{"formula": "AgAu2GeTe4", "sg": "I-42m, tetragonal", "xc": "r²SCAN+rVV10", "remark": "metallic, and in good metals electrons carry most of the heat", "ratio of bulk to shear moduli (K/G)": 4.61, "vl [km s⁻¹]": 3.13, "transverse speed of sound [km s⁻¹]": 1.28, "average acoustic velocity [km s⁻¹]": 1.45, "θD [K]": 139, "κph,min [W/(m K)]": 0.33}
{"formula": "C14H8O2N2Br2", "sg": "P-1", "xc": "r²SCAN+rVV10", "nearest-neighbour H–N distance [Å]": 1.01, "nearest-neighbour C–H distance [Å]": 1.08, "nearest-neighbour C–O distance [Å]": 1.24, "nearest-neighbour C–N distance [Å]": 1.33, "nearest-neighbour spacing d(C–C) [Å]": 1.37, "nearest-neighbour C–Br distance [Å]": 1.90}
{"formula": "LiCdCoF6", "sg": "C2/c, monoclinic", "xc": "r²SCAN+U", "ΔE to next VB (same spin) [eV]": 0.08}
{"formula": "Ta2CSeS", "sg": "P3m1, trigonal", "xc": "r²SCAN+rVV10", "bare intraband plasma frequency ħω_p [eV]": 3.47, "unscreened plasma energy (minimum over polarisation directions) [eV]": 0.77, "lowest plasmon frequency [eV]": 7.39, "solar absorptance αs (opaque) [%]": 51, "daylight transmission at 10 nm thickness [%]": 52, "width of the hyperbolic frequency range [eV]": 0.69}
{"formula": "Nb8C3N2", "sg": "C2/m, monoclinic", "xc": "r2SCAN", "unscreened plasma frequency [eV]": 3.53, "√⟨v_F²⟩ [×10⁵ m/s]": 4.36, "ρ0λ product [×10⁻¹⁶ Ω m²]": 18.2, "lowest Drude plasma frequency [eV]": 3.24, "maximum Drude plasma frequency [eV]": 3.68, "product of bulk resistivity and mean free path (ρ0λ) along the optimal axis [×10⁻¹⁶ Ω m²]": 16.8}
{"formula": "CaIn2Se4", "sg": "Cccm", "xc": "r²SCAN+rVV10 shifted to the HSE06 gap", "index of refraction along a at a wavelength of 589 nm": 3.07, "refractive index along the b axis at 589 nm": 2.76, "index of refraction along c at a wavelength of 589 nm": 2.73}
{"formula": "Fr2HgTe2", "sg": "C2/m, monoclinic", "xc": "r²SCAN+rVV10", "VB1–VB2 splitting [eV]": 0.00}
{"formula": "AgScSnSe3", "sg": "Cmcm, orthorhombic", "xc": "r2SCAN", "volume per atom [Å3/atom]": 25}